First-principles data

| Formula | Symmetry | Theory | Formation energy from the elements [eV/atom] |
|---|---|---|---|
| BeSiAsP | I2₁2₁2₁, orthorhombic | HSE06 hybrid DFT | -0.4 |
| Hf₂CoCuSn₂ | I-42d, tetragonal | r2SCAN meta-GGA | -0.4 |